According to SevenNet-l3i5 (machine-learned potential), CaLaMg (space group I4mm) has a formation energy of -0.06 eV per atom.